First-principles data

HSE06 hybrid DFT predicts that the In$_{Sn}$-Sb$_{Sn}$ complex in tetragonal rutile stannic oxide (charge +1, spin 1/2, about Cs symmetry, nucleus: Sn with 6 O at 2.05 to 2.08 Å, 4.77 Å from the atom with the most spin, mean of 2 alike) (remark: the isotropic part lacks core polarization) has an isotropic component of the tin-119 hyperfine tensor of 16.9 MHz and an anisotropic part (A∥ − a)/2 of the ¹¹⁹Sn hyperfine interaction of -0.87 MHz.